DFT results

* S-for-Ni substitution at the coincidence-site-lattice interface of NiSi2(111) (Si-terminated) and TaN(0001) (WC-type, Ta-terminated), 0.88 nm² of interface per solute atom, surface cell ratio 7:12, relative rotation 10.9°, residual TaN strain -1% / -1%: RPBE (remark: not checked against measurements; an idealized interface, with no sites tried inside the TaN; the solute relaxes over 1 Å off that site) minimum segregation energy over all sites, relative to a substitutional site in bulk NiSi2 (negative if bound) -2.23 eV